Simulation summary

the Bethe-Salpeter equation (on r2SCAN's bands) predicts that Ca2H3Br [P-3m1] (gap: HSE06) has an energy offset ΔE of the lowest optically bright exciton from the lowest singlet state of 0.000 meV.